crystal	case	method	hydrogen–germanium separation for the 8th to 10th closest neighbouring germanium atoms [Å]	H–Ge stretching force constant for the 8th to 10th nearest Ge atoms [eV/Å²]
Ge	interstitial H (H_i), defect charge of -1	DFT-r2SCAN	2.97	0.1